Simulation summary

Within ωB97X-D3(BJ), the transition state of the gas-phase reaction HfCp2Cl2 + Si(NH2)4 → Hf(NHSi(NH2)3)CpCl2 + CpH (singlet path; second reactant: a molecular model of an amino group; surface modeled: silicon nitride) (remark: another of the model's groups binds in the highest saddle, which may lie too low) is found to have an imaginary frequency ν‡ (absolute value) of 1399 cm-1, a Hf–N bond length (additional bond between the reactants) of 2.38 Å, a Mayer bond order (MBO) of the additional Hf–N bond linking the reactants of 0.46 and a Hirshfeld fragment charge (first reactant) of -0.14 e.

the transition state for CH3C(O)OH + cyclo[OSiH2OSiH2] → CH3C(O)OSiH2OSiH2OH in the gas phase (singlet path; second reactant: a molecular model of a siloxane ring of two Si; surface modeled: silica) was studied in ωB97X-D3(BJ), where its imaginary frequency ν‡ (absolute value) equals 187 cm-1 and its Hirshfeld fragment charge (first reactant) equals 0.04 e.